{"compound": "CuCrTiS4", "space_group": "Imma", "method": "DFT-r2SCAN", "energy of formation [eV per atom]": -1.15}
{"compound": "BaCaMgBr6", "space_group": "P-31c", "method": "r2SCAN+rVV10", "energy of formation [eV per atom]": -2.14}